compound & space group & observed & functional & result \\
\hline
scheelite-type INaO4 & - & - & DFT (r2SCAN) & high-frequency dielectric constant 2.99; min. optical phonon freq. 97 cm⁻¹; highest optical phonon frequency for q → 0 including the nonanalytic term 873 cm⁻¹; frequency ω for in-phase motion of sodium and its periodic copies 150 cm⁻¹ \\
ZnC4O4 & I-4 & - & DFT (r2SCAN) & high-frequency dielectric constant 3.51 \\
AlB2BiO6 & R-3c, #167 & - & DFT (r2SCAN) & high-frequency dielectric constant 3.91; lowest optical phonon frequency at Γ 80 cm⁻¹; highest optical phonon frequency for q → 0 including the nonanalytic term 1393 cm⁻¹ \\
CaPbTe2 & P4/mmm, #123 & - & DFT (r2SCAN) & high-frequency dielectric constant 13.44 \\
Y2GeO5 & C2/c & - & DFT (r2SCAN) & high-frequency dielectric constant 3.46; lowest optical phonon frequency at Γ 62 cm⁻¹; highest optical phonon frequency for q → 0 including the nonanalytic term 860 cm⁻¹; mean polar phonon frequency 196 cm⁻¹ \\
BeLiN & P21/c, #14 & - & DFT (r2SCAN) & high-frequency dielectric constant 4.15; min. optical phonon freq. 236 cm⁻¹; highest optical phonon frequency for q → 0 including the nonanalytic term 1019 cm⁻¹; polar coupling factor 1/ε(∞) − 1/ε(0) 0.128 \\
Be3F10K2Li2 & P2/c, #13 & - & DFT (r2SCAN) & high-frequency dielectric constant 1.82 \\
Li2BeF4 & Pnma & - & DFT (r2SCAN) & high-frequency dielectric constant 1.92 \\
La2MgO10Si3 & P-1, #2 & - & DFT (r2SCAN) & high-frequency dielectric constant 3.43; lowest optical phonon frequency at Γ 81 cm⁻¹; highest optical phonon frequency for q → 0 including the nonanalytic term 1049 cm⁻¹; mean polar phonon frequency 172 cm⁻¹ \\
LaS3Sc & Pnma, #62 & - & DFT (r2SCAN) & high-frequency dielectric constant 7.23 \\
Cs2K8O20U5 & I4/m, #87 & - & DFT (r2SCAN) & high-frequency dielectric constant 3.65 \\
BiErO3 & R3c, #161 & - & DFT (r2SCAN) & high-frequency dielectric constant 4.92; lowest optical phonon frequency at Γ 74 cm⁻¹; highest optical phonon frequency for q → 0 including the nonanalytic term 631 cm⁻¹; mean polar phonon frequency 134 cm⁻¹ \\
CsH2O3Sb & P21/m, #11 & - & hybrid DFT (HSE06) & high-frequency dielectric constant 2.71; lowest optical phonon frequency at Γ 37 cm⁻¹; highest optical phonon frequency for q → 0 including the nonanalytic term 3152 cm⁻¹ \\
Li2O4W-I & - & - & DFT (r2SCAN) & high-frequency dielectric constant 2.70; min. optical phonon freq. 46 cm⁻¹; highest optical phonon frequency for q → 0 including the nonanalytic term 958 cm⁻¹; polar coupling factor 1/ε(∞) − 1/ε(0) 0.169 \\
La2MgO6Ti & P21/m, #11 & - & DFT (r2SCAN) & high-frequency dielectric constant 4.87; min. optical phonon freq. 88 cm⁻¹; highest optical phonon frequency for q → 0 including the nonanalytic term 722 cm⁻¹ \\
Ge7Si & P-43m, #215 & - & DFT (r2SCAN) & high-frequency dielectric constant 15.56 \\
tetragonal CdF3Rb & - & - & DFT (r2SCAN) & high-frequency dielectric constant 2.31; lowest optical phonon frequency at Γ 27 cm⁻¹; highest optical phonon frequency for q → 0 including the nonanalytic term 497 cm⁻¹ \\
As2K3LuO8 & P-3m1, #164 & - & DFT (r2SCAN) & high-frequency dielectric constant 2.84; lowest optical phonon frequency at Γ 34 cm⁻¹; highest optical phonon frequency for q → 0 including the nonanalytic term 968 cm⁻¹ \\
ClO28Re7Sr4 & P1, #1 & - & DFT (r2SCAN) & high-frequency dielectric constant 2.59; lowest optical phonon frequency at Γ 20 cm⁻¹; highest optical phonon frequency for q → 0 including the nonanalytic term 1033 cm⁻¹ \\
PbSnTe2 & R-3m, #166 & Pb0.50Sn0.50Te (alloy, NaCl type, Fm-3m): electronic permittivity 35.3 (4.5e+20 carriers per cm³, 77 K, p-type, Drude fit, infrared reflectivity) & DFT (r2SCAN) & high-frequency dielectric constant 33.40 \\
Li2PdI6 & C2/m & - & DFT (r2SCAN) & high-frequency dielectric constant 7.02 \\
Cu2P2SSe & Cc, #9 & - & DFT (r2SCAN) & high-frequency dielectric constant 12.59; lowest optical phonon frequency at Γ 66 cm⁻¹; highest optical phonon frequency for q → 0 including the nonanalytic term 471 cm⁻¹; polar coupling factor 1/ε(∞) − 1/ε(0) 0.0071 \\
Pr2ScRhO6 & P21/c & - & DFT (r2SCAN) & high-frequency dielectric constant 5.45; min. optical phonon freq. 86 cm⁻¹; highest optical phonon frequency for q → 0 including the nonanalytic term 682 cm⁻¹; greatest of the three principal refractive indices 2.36; max. principal BEC of Sc 4.80 e \\
AlC2O3 & C2/m, #12 & - & DFT (r2SCAN) & high-frequency dielectric constant 3.04 \\